Relaxed structures from a DFT study of a Ge vacancy near the interface of pseudomorphic Ge on Si(001)

They can include metastable forms and reference structures, such as a clean host or a free molecule. Learned potentials proposed many of the starting structures, and made any amorphous part.

A periodic cell (Ge119Si120), relaxed in r2SCAN:
239
Lattice="12.174 0 0 0 12.174 0 0 0 33.8162" pbc="T T T"
Ge 7.911 0.61 0.715
Ge 11.564 1.828 0.714
Ge 3.044 3.044 0.717
Ge 6.695 4.263 0.717
Ge 10.347 5.479 0.716
Ge 1.825 6.694 0.717
Ge 5.476 7.913 0.717
Ge 9.129 9.13 0.714
Ge 0.609 10.347 0.715
Ge 4.26 11.566 0.716
Ge 0 0.001 2.174
Ge 3.652 1.218 2.18
Ge 7.304 2.437 2.179
Ge 10.955 3.653 2.179
Ge 2.435 4.869 2.182
Ge 6.084 6.089 2.182
Ge 9.738 7.305 2.179
Ge 1.215 8.521 2.179
Ge 4.868 9.74 2.18
Ge 8.519 10.957 2.175
Ge 1.824 0.611 3.634
Ge 5.479 1.829 3.635
Ge 9.13 3.045 3.637
Ge 0.608 4.26 3.636
Ge 4.26 5.479 3.641
Ge 7.912 6.699 3.636
Ge 11.563 7.914 3.637
Ge 3.04 9.13 3.635
Ge 6.695 10.348 3.635
Ge 10.347 11.566 3.626
Ge 6.091 0.002 5.092
Ge 9.74 1.213 5.09
Ge 1.212 2.433 5.098
Ge 4.868 3.651 5.099
Ge 8.518 4.872 5.094
Ge 0.001 6.087 5.094
Ge 3.652 7.308 5.099
Ge 7.307 8.526 5.098
Ge 10.953 9.746 5.09
Ge 2.428 10.957 5.092
Ge 10.347 5.48 6.549
Ge 4.259 11.567 6.54
Ge 7.923 0.599 6.552
Ge 11.56 1.821 6.557
Ge 3.038 3.046 6.556
Ge 6.696 4.258 6.557
Ge 1.823 6.702 6.557
Ge 5.481 7.914 6.556
Ge 9.133 9.139 6.557
Ge 0.596 10.361 6.552
Ge 12.167 0.005 8.032
Ge 3.644 1.208 8.004
Ge 7.312 2.422 8.006
Ge 10.939 3.649 8.008
Ge 2.435 4.876 8.015
Ge 6.084 6.084 8.015
Ge 9.754 7.311 8.008
Ge 1.207 8.539 8.006
Ge 4.875 9.752 8.004
Ge 8.526 10.955 8.032
Ge 5.485 1.791 9.446
Ge 3.034 9.17 9.446
Ge 1.827 0.619 9.483
Ge 9.122 3.039 9.484
Ge 0.593 4.264 9.461
Ge 4.26 5.48 9.481
Ge 7.926 6.696 9.461
Ge 11.571 7.921 9.484
Ge 6.692 10.341 9.483
Ge 10.346 11.567 9.507
Ge 1.222 2.46 10.931
Ge 4.891 3.611 10.891
Ge 8.519 4.881 10.934
Ge 0 6.08 10.934
Ge 3.629 7.35 10.89
Ge 7.297 8.501 10.931
Ge 9.74 1.232 10.966
Ge 10.953 9.728 10.966
Ge 2.432 10.969 10.95
Ge 6.087 12.165 10.95
Ge 7.898 0.64 12.423
Ge 11.595 1.835 12.413
Ge 3.063 3.087 12.381
Ge 6.661 4.311 12.382
Ge 10.347 5.48 12.407
Ge 1.859 6.649 12.382
Ge 5.456 7.873 12.381
Ge 9.098 9.124 12.412
Ge 0.621 10.32 12.422
Ge 4.26 11.567 12.425
Ge 3.687 1.27 13.858
Ge 7.331 2.519 13.858
Ge 11.114 3.707 13.867
Ge 2.903 5.014 13.865
Ge 5.615 5.945 13.865
Ge 9.579 7.252 13.867
Ge 1.188 8.441 13.858
Ge 4.832 9.69 13.857
Ge 8.495 10.969 13.866
Ge 0.025 12.164 13.866
Ge 1.892 0.53 15.314
Ge 5.427 2.12 15.341
Ge 9.209 3.111 15.307
Ge 0.896 4.31 15.274
Ge 7.624 6.647 15.274
Ge 11.485 7.847 15.306
Ge 3.092 8.838 15.34
Ge 6.628 10.428 15.314
Ge 10.347 11.566 15.311
Ge 6.033 0.159 16.753
Ge 9.747 1.243 16.759
Ge 1.284 2.408 16.764
Ge 4.723 4.103 16.795
Ge 8.476 4.91 16.767
Ge 0.043 6.047 16.766
Ge 3.798 6.85 16.79
Ge 7.235 8.55 16.764
Ge 10.946 9.714 16.759
Ge 2.487 10.799 16.753
Si 10.347 5.478 18.147
Si 9.106 9.12 18.15
Si 7.903 0.641 18.157
Si 11.588 1.836 18.15
Si 3.062 3.077 18.2
Si 6.665 4.296 18.197
Si 1.856 6.659 18.195
Si 5.457 7.878 18.198
Si 0.617 10.315 18.157
Si 4.26 11.565 18.163
Si 3.657 1.219 19.525
Si 7.282 2.447 19.527
Si 10.946 3.651 19.515
Si 9.748 7.305 19.515
Si 1.239 8.509 19.526
Si 4.863 9.736 19.523
Si 8.508 10.962 19.498
Si 0.013 12.168 19.498
Si 2.395 4.85 19.586
Si 6.125 6.106 19.586
Si 1.822 0.614 20.88
Si 5.476 1.816 20.896
Si 9.121 3.046 20.88
Si 0.571 4.252 20.922
Si 4.26 5.478 20.9
Si 7.949 6.704 20.922
Si 11.574 7.91 20.88
Si 3.045 9.139 20.895
Si 6.698 10.341 20.879
Si 10.347 11.565 20.857
Si 9.736 1.211 22.233
Si 10.958 9.744 22.233
Si 2.432 10.965 22.249
Si 6.088 12.164 22.249
Si 1.203 2.424 22.259
Si 4.867 3.648 22.255
Si 8.535 4.864 22.264
Si 12.16 6.091 22.264
Si 3.654 7.307 22.254
Si 7.318 8.532 22.259
Si 7.916 0.603 23.604
Si 11.554 1.816 23.613
Si 3.037 3.04 23.61
Si 6.697 4.257 23.611
Si 10.347 5.478 23.631
Si 1.824 6.698 23.611
Si 5.484 7.915 23.61
Si 9.141 9.14 23.613
Si 0.604 10.352 23.604
Si 4.26 11.564 23.61
Si 3.652 1.216 24.971
Si 7.307 2.43 24.968
Si 10.958 3.646 24.977
Si 2.432 4.869 24.969
Si 6.088 6.086 24.969
Si 9.736 7.309 24.977
Si 1.214 8.525 24.968
Si 4.869 9.739 24.971
Si 8.527 10.96 24.975
Si 12.168 12.169 24.975
Si 1.825 0.607 26.33
Si 5.479 1.824 26.329
Si 9.13 3.041 26.333
Si 0.61 4.257 26.334
Si 4.26 5.478 26.328
Si 7.91 6.698 26.334
Si 11.565 7.914 26.333
Si 3.041 9.131 26.329
Si 6.696 10.348 26.33
Si 10.347 11.565 26.34
Si 6.087 0 27.691
Si 9.739 1.218 27.697
Si 1.219 2.432 27.693
Si 4.87 3.652 27.689
Si 8.521 4.869 27.691
Si 0 6.086 27.691
Si 3.65 7.303 27.689
Si 7.301 8.523 27.693
Si 10.956 9.737 27.697
Si 2.434 10.955 27.691
Si 7.912 0.608 29.053
Si 11.566 1.826 29.054
Si 3.045 3.042 29.051
Si 6.695 4.261 29.051
Si 10.347 5.478 29.051
Si 1.826 6.695 29.051
Si 5.475 7.913 29.051
Si 9.128 9.129 29.054
Si 0.609 10.347 29.054
Si 4.26 11.565 29.051
Si 0 0 30.413
Si 3.653 1.217 30.412
Si 7.303 2.435 30.412
Si 10.957 3.653 30.413
Si 2.435 4.869 30.411
Si 6.085 6.087 30.411
Si 9.738 7.303 30.413
Si 1.217 8.52 30.412
Si 4.868 9.739 30.412
Si 8.521 10.956 30.413
Si 1.826 0.609 31.774
Si 5.478 1.827 31.774
Si 9.129 3.044 31.773
Si 0.609 4.261 31.773
Si 4.26 5.478 31.773
Si 7.911 6.695 31.773
Si 11.565 7.912 31.773
Si 3.043 9.13 31.774
Si 6.694 10.347 31.774
Si 10.347 11.565 31.773
Si 6.085 0 33.129
Si 9.738 1.218 33.128
Si 1.218 2.436 33.129
Si 4.869 3.653 33.13
Si 8.52 4.87 33.129
Si 0 6.086 33.129
Si 3.651 7.304 33.13
Si 7.302 8.521 33.129
Si 10.956 9.739 33.128
Si 2.435 10.956 33.129

A periodic cell (Ge119Si120), relaxed in HSE06:
239
Lattice="12.174 0 0 0 12.174 0 0 0 33.8162" pbc="T T T"
Ge 7.911 0.611 0.699
Ge 11.564 1.828 0.698
Ge 3.044 3.044 0.701
Ge 6.695 4.264 0.702
Ge 10.347 5.479 0.701
Ge 1.825 6.694 0.702
Ge 5.476 7.913 0.701
Ge 9.129 9.13 0.698
Ge 0.609 10.347 0.699
Ge 4.26 11.566 0.701
Ge 0.001 0.001 2.161
Ge 3.652 1.218 2.167
Ge 7.305 2.437 2.165
Ge 10.955 3.652 2.167
Ge 2.435 4.869 2.169
Ge 6.084 6.089 2.169
Ge 9.738 7.305 2.166
Ge 1.214 8.52 2.166
Ge 4.868 9.74 2.167
Ge 8.518 10.956 2.161
Ge 1.823 0.611 3.625
Ge 5.48 1.829 3.625
Ge 9.13 3.043 3.628
Ge 0.608 4.259 3.627
Ge 4.26 5.479 3.631
Ge 7.912 6.698 3.627
Ge 11.563 7.914 3.628
Ge 3.039 9.129 3.625
Ge 6.696 10.347 3.625
Ge 10.347 11.566 3.615
Ge 6.092 0.002 5.084
Ge 9.742 1.211 5.084
Ge 1.212 2.433 5.093
Ge 4.868 3.65 5.092
Ge 8.518 4.871 5.088
Ge 0.001 6.087 5.088
Ge 3.652 7.308 5.092
Ge 7.308 8.524 5.093
Ge 10.952 9.747 5.083
Ge 2.427 10.956 5.084
Ge 7.924 0.594 6.549
Ge 10.347 5.479 6.546
Ge 0.595 10.363 6.549
Ge 4.26 11.566 6.533
Ge 11.559 1.82 6.555
Ge 3.038 3.045 6.552
Ge 6.697 4.255 6.553
Ge 1.823 6.702 6.553
Ge 5.481 7.912 6.552
Ge 9.134 9.137 6.555
Ge 12.167 0.005 8.035
Ge 3.643 1.205 8.001
Ge 7.314 2.418 8.003
Ge 10.937 3.648 8.009
Ge 2.435 4.876 8.014
Ge 6.085 6.082 8.013
Ge 9.757 7.309 8.009
Ge 1.206 8.539 8.003
Ge 4.877 9.753 8
Ge 8.527 10.953 8.035
Ge 5.486 1.783 9.443
Ge 3.034 9.175 9.442
Ge 1.828 0.62 9.488
Ge 9.12 3.037 9.488
Ge 0.592 4.264 9.46
Ge 4.26 5.479 9.481
Ge 7.928 6.694 9.46
Ge 11.574 7.92 9.488
Ge 6.692 10.338 9.488
Ge 10.347 11.566 9.513
Ge 1.222 2.463 10.936
Ge 4.893 3.605 10.886
Ge 8.52 4.881 10.94
Ge 0 6.077 10.94
Ge 3.627 7.353 10.885
Ge 7.298 8.495 10.936
Ge 9.741 1.232 10.975
Ge 10.953 9.725 10.975
Ge 2.433 10.97 10.957
Ge 6.087 12.162 10.957
Ge 7.896 0.641 12.433
Ge 11.599 1.835 12.422
Ge 3.072 3.081 12.382
Ge 6.659 4.303 12.382
Ge 10.347 5.479 12.415
Ge 1.862 6.655 12.382
Ge 5.449 7.877 12.382
Ge 9.095 9.123 12.422
Ge 0.624 10.317 12.433
Ge 4.26 11.566 12.436
Ge 3.689 1.271 13.87
Ge 7.34 2.524 13.871
Ge 11.134 3.713 13.878
Ge 2.927 5.021 13.855
Ge 5.593 5.936 13.855
Ge 9.56 7.244 13.878
Ge 1.18 8.433 13.871
Ge 4.831 9.686 13.87
Ge 8.493 10.969 13.877
Ge 0.028 12.162 13.877
Ge 1.898 0.519 15.329
Ge 9.223 3.117 15.319
Ge 0.924 4.315 15.289
Ge 7.597 6.642 15.29
Ge 11.472 7.84 15.319
Ge 6.622 10.438 15.329
Ge 10.347 11.566 15.324
Ge 5.425 2.146 15.352
Ge 3.096 8.812 15.352
Ge 6.027 0.176 16.77
Ge 9.749 1.245 16.774
Ge 1.292 2.402 16.778
Ge 4.717 4.128 16.824
Ge 8.474 4.911 16.781
Ge 0.046 6.046 16.781
Ge 3.804 6.828 16.823
Ge 7.229 8.555 16.778
Ge 10.946 9.713 16.774
Ge 2.494 10.782 16.77
Si 7.903 0.644 18.172
Si 11.59 1.838 18.165
Si 3.06 3.08 18.222
Si 6.668 4.302 18.219
Si 10.347 5.479 18.162
Si 1.853 6.655 18.219
Si 5.461 7.877 18.221
Si 9.105 9.119 18.165
Si 0.618 10.313 18.172
Si 4.26 11.565 18.18
Si 3.658 1.22 19.539
Si 7.28 2.447 19.542
Si 10.945 3.651 19.528
Si 9.75 7.306 19.528
Si 1.241 8.51 19.541
Si 4.862 9.737 19.539
Si 8.507 10.962 19.509
Si 0.014 12.169 19.509
Si 2.392 4.849 19.607
Si 6.129 6.108 19.607
Si 1.822 0.616 20.89
Si 5.475 1.816 20.909
Si 9.119 3.047 20.89
Si 0.567 4.252 20.936
Si 4.26 5.478 20.912
Si 7.954 6.705 20.936
Si 11.576 7.91 20.89
Si 3.046 9.141 20.909
Si 6.699 10.341 20.89
Si 10.347 11.566 20.864
Si 9.736 1.211 22.239
Si 10.959 9.746 22.238
Si 1.201 2.424 22.268
Si 4.866 3.648 22.263
Si 8.536 4.864 22.273
Si 12.159 6.093 22.273
Si 3.654 7.309 22.263
Si 7.319 8.533 22.268
Si 2.432 10.968 22.257
Si 6.089 12.163 22.257
Si 7.917 0.603 23.608
Si 11.552 1.816 23.618
Si 3.036 3.041 23.615
Si 6.697 4.258 23.616
Si 10.347 5.479 23.637
Si 1.824 6.699 23.616
Si 5.484 7.916 23.615
Si 9.143 9.142 23.618
Si 0.604 10.354 23.608
Si 4.26 11.566 23.615
Si 3.651 1.217 24.973
Si 7.307 2.43 24.969
Si 10.958 3.646 24.979
Si 2.432 4.87 24.971
Si 6.088 6.087 24.971
Si 9.736 7.311 24.979
Si 1.213 8.527 24.969
Si 4.869 9.74 24.973
Si 8.527 10.961 24.977
Si 12.168 12.17 24.977
Si 1.824 0.608 26.328
Si 5.479 1.826 26.327
Si 9.129 3.042 26.332
Si 0.61 4.258 26.332
Si 4.26 5.479 26.326
Si 7.91 6.699 26.332
Si 11.565 7.916 26.332
Si 3.041 9.132 26.327
Si 6.696 10.35 26.328
Si 10.347 11.566 26.339
Si 6.087 0.001 27.687
Si 9.739 1.219 27.692
Si 1.219 2.433 27.689
Si 4.87 3.653 27.684
Si 8.521 4.871 27.686
Si -0.001 6.087 27.686
Si 3.65 7.305 27.684
Si 7.301 8.524 27.689
Si 10.956 9.739 27.692
Si 2.433 10.957 27.687
Si 7.912 0.609 29.046
Si 11.566 1.827 29.046
Si 3.045 3.043 29.043
Si 6.695 4.262 29.043
Si 10.347 5.479 29.043
Si 1.826 6.696 29.043
Si 5.475 7.914 29.043
Si 9.128 9.13 29.046
Si 0.609 10.348 29.046
Si 4.26 11.566 29.043
Si 0 0.001 30.403
Si 3.652 1.218 30.401
Si 7.303 2.436 30.401
Si 10.957 3.654 30.402
Si 2.435 4.87 30.4
Si 6.085 6.088 30.4
Si 9.738 7.304 30.402
Si 1.217 8.521 30.401
Si 4.868 9.74 30.401
Si 8.52 10.957 30.403
Si 1.826 0.61 31.76
Si 5.478 1.827 31.759
Si 9.129 3.045 31.759
Si 0.609 4.262 31.759
Si 4.26 5.479 31.759
Si 7.911 6.696 31.758
Si 11.564 7.913 31.759
Si 3.043 9.13 31.759
Si 6.694 10.348 31.759
Si 10.347 11.566 31.759
Si 6.085 0.001 33.111
Si 9.738 1.219 33.111
Si 1.218 2.436 33.112
Si 4.869 3.653 33.113
Si 8.52 4.871 33.112
Si -0.001 6.087 33.112
Si 3.65 7.304 33.113
Si 7.302 8.521 33.112
Si 10.956 9.739 33.111
Si 2.435 10.957 33.112

A periodic cell (Ge119Si120, charge -1, net moment 1 μB), relaxed in HSE06:
239
Lattice="12.174 0 0 0 12.174 0 0 0 33.8162" pbc="T T T"
Ge 7.911 0.611 0.7
Ge 11.564 1.827 0.7
Ge 3.043 3.044 0.702
Ge 6.696 4.264 0.702
Ge 10.347 5.479 0.702
Ge 1.825 6.694 0.702
Ge 5.477 7.913 0.702
Ge 9.13 9.13 0.7
Ge 0.609 10.347 0.7
Ge 4.26 11.566 0.702
Ge 0.001 0.001 2.164
Ge 3.651 1.218 2.169
Ge 7.306 2.438 2.168
Ge 10.955 3.652 2.169
Ge 2.434 4.869 2.171
Ge 6.086 6.089 2.171
Ge 9.739 7.306 2.169
Ge 1.214 8.52 2.168
Ge 4.869 9.739 2.169
Ge 8.519 10.957 2.164
Ge 1.823 0.611 3.629
Ge 5.479 1.829 3.627
Ge 9.131 3.043 3.633
Ge 0.607 4.259 3.631
Ge 4.26 5.479 3.633
Ge 7.913 6.698 3.631
Ge 11.563 7.914 3.633
Ge 3.041 9.128 3.627
Ge 6.697 10.346 3.629
Ge 10.347 11.566 3.621
Ge 6.091 0.003 5.087
Ge 9.743 1.211 5.091
Ge 1.211 2.434 5.098
Ge 4.868 3.651 5.096
Ge 8.52 4.871 5.094
Ge 0 6.086 5.094
Ge 3.652 7.306 5.096
Ge 7.309 8.524 5.098
Ge 10.951 9.746 5.09
Ge 2.429 10.954 5.087
Ge 4.26 11.565 6.537
Ge 7.922 0.595 6.553
Ge 11.56 1.823 6.565
Ge 3.038 3.046 6.558
Ge 6.696 4.258 6.558
Ge 10.347 5.479 6.557
Ge 1.824 6.699 6.558
Ge 5.482 7.911 6.558
Ge 9.134 9.134 6.565
Ge 0.598 10.362 6.553
Ge 12.172 0.005 8.04
Ge 3.644 1.205 8.006
Ge 7.315 2.421 8.008
Ge 10.942 3.651 8.025
Ge 2.436 4.875 8.023
Ge 6.085 6.082 8.023
Ge 9.752 7.306 8.025
Ge 1.205 8.536 8.008
Ge 4.876 9.752 8.006
Ge 8.522 10.952 8.04
Ge 5.487 1.786 9.447
Ge 3.033 9.171 9.447
Ge 1.831 0.624 9.497
Ge 9.118 3.04 9.498
Ge 0.598 4.267 9.48
Ge 4.26 5.479 9.492
Ge 7.922 6.69 9.48
Ge 11.576 7.918 9.498
Ge 6.689 10.334 9.497
Ge 10.347 11.566 9.51
Ge 4.895 3.604 10.896
Ge 3.625 7.353 10.896
Ge 9.749 1.23 10.974
Ge 1.238 2.466 10.956
Ge 8.513 4.874 10.962
Ge 0.007 6.083 10.962
Ge 7.282 8.492 10.956
Ge 10.945 9.727 10.974
Ge 2.432 10.967 10.958
Ge 6.088 12.164 10.959
Ge 7.908 0.631 12.429
Ge 11.6 1.843 12.427
Ge 3.086 3.089 12.409
Ge 6.653 4.288 12.408
Ge 10.347 5.479 12.427
Ge 1.867 6.669 12.408
Ge 5.435 7.868 12.409
Ge 9.094 9.114 12.427
Ge 0.612 10.327 12.429
Ge 4.26 11.566 12.434
Ge 0.027 -0.001 13.88
Ge 3.708 1.263 13.876
Ge 7.342 2.491 13.879
Ge 11.144 3.719 13.892
Ge 2.943 5.037 13.884
Ge 5.577 5.92 13.883
Ge 9.55 7.238 13.892
Ge 1.178 8.466 13.879
Ge 4.812 9.695 13.876
Ge 8.493 10.958 13.88
Ge 1.887 0.572 15.33
Ge 9.227 3.105 15.319
Ge 0.929 4.345 15.309
Ge 7.591 6.613 15.309
Ge 11.467 7.852 15.319
Ge 6.633 10.385 15.33
Ge 10.347 11.566 15.324
Ge 5.461 2.049 15.382
Ge 3.059 8.908 15.381
Ge 4.744 4.067 16.718
Ge 3.775 6.891 16.718
Ge 6.051 0.101 16.767
Ge 9.754 1.24 16.778
Ge 1.301 2.437 16.79
Ge 8.467 4.882 16.793
Ge 0.053 6.075 16.792
Ge 7.219 8.52 16.79
Ge 10.94 9.718 16.778
Ge 2.469 10.856 16.766
Si 7.907 0.627 18.174
Si 11.596 1.846 18.163
Si 3.113 3.079 18.198
Si 6.637 4.256 18.196
Si 10.347 5.479 18.154
Si 1.883 6.701 18.196
Si 5.407 7.879 18.197
Si 9.098 9.111 18.163
Si 0.613 10.33 18.174
Si 4.26 11.566 18.184
Si 0.011 0.003 19.514
Si 3.658 1.224 19.536
Si 7.288 2.44 19.539
Si 10.948 3.656 19.525
Si 9.746 7.302 19.525
Si 1.232 8.517 19.539
Si 4.862 9.733 19.536
Si 8.509 10.954 19.514
Si 2.415 4.863 19.561
Si 6.105 6.094 19.561
Si 1.827 0.613 20.888
Si 5.478 1.815 20.905
Si 9.124 3.042 20.887
Si 0.591 4.261 20.906
Si 4.26 5.479 20.897
Si 7.929 6.697 20.906
Si 11.57 7.915 20.887
Si 3.042 9.143 20.905
Si 6.693 10.344 20.888
Si 10.347 11.566 20.868
Si 9.739 1.213 22.24
Si 10.956 9.745 22.24
Si 1.207 2.431 22.253
Si 4.867 3.651 22.253
Si 8.529 4.867 22.256
Si 12.166 6.091 22.256
Si 3.653 7.307 22.253
Si 7.313 8.526 22.253
Si 2.431 10.965 22.257
Si 6.089 12.166 22.257
Si 7.917 0.606 23.608
Si 11.559 1.819 23.61
Si 3.039 3.042 23.607
Si 6.696 4.259 23.608
Si 10.347 5.479 23.618
Si 1.824 6.698 23.608
Si 5.482 7.915 23.607
Si 9.135 9.139 23.61
Si 0.604 10.351 23.608
Si 4.26 11.566 23.614
Si 3.651 1.219 24.968
Si 7.307 2.434 24.966
Si 10.957 3.649 24.969
Si 2.433 4.87 24.965
Si 6.088 6.088 24.965
Si 9.738 7.309 24.969
Si 1.214 8.523 24.966
Si 4.87 9.739 24.968
Si 8.524 10.959 24.971
Si 12.17 12.172 24.971
Si 1.825 0.608 26.326
Si 5.479 1.827 26.324
Si 9.13 3.043 26.326
Si 0.609 4.259 26.325
Si 4.26 5.479 26.322
Si 7.911 6.698 26.325
Si 11.564 7.914 26.326
Si 3.041 9.131 26.324
Si 6.695 10.35 26.326
Si 10.347 11.566 26.331
Si 6.086 0.001 27.683
Si 9.739 1.219 27.686
Si 1.218 2.434 27.684
Si 4.87 3.654 27.681
Si 8.521 4.871 27.682
Si -0.001 6.086 27.682
Si 3.65 7.304 27.681
Si 7.303 8.523 27.684
Si 10.956 9.739 27.687
Si 2.434 10.956 27.683
Si 7.912 0.61 29.042
Si 11.565 1.827 29.043
Si 3.044 3.044 29.04
Si 6.695 4.262 29.04
Si 10.347 5.479 29.041
Si 1.825 6.695 29.04
Si 5.476 7.914 29.04
Si 9.129 9.131 29.043
Si 0.609 10.348 29.042
Si 4.26 11.566 29.041
Si 0 0 30.4
Si 3.652 1.218 30.399
Si 7.303 2.437 30.399
Si 10.956 3.653 30.399
Si 2.435 4.87 30.399
Si 6.086 6.088 30.399
Si 9.739 7.304 30.4
Si 1.217 8.521 30.399
Si 4.869 9.739 30.399
Si 8.52 10.957 30.4
Si 1.826 0.609 31.759
Si 5.477 1.828 31.758
Si 9.129 3.045 31.758
Si 0.608 4.261 31.757
Si 4.26 5.479 31.758
Si 7.912 6.696 31.757
Si 11.565 7.913 31.758
Si 3.043 9.13 31.758
Si 6.694 10.348 31.758
Si 10.347 11.566 31.758
Si 6.085 0.001 33.111
Si 9.738 1.218 33.111
Si 1.217 2.436 33.112
Si 4.869 3.654 33.113
Si 8.521 4.871 33.112
Si -0.001 6.086 33.112
Si 3.651 7.304 33.113
Si 7.303 8.522 33.112
Si 10.956 9.739 33.111
Si 2.435 10.956 33.111
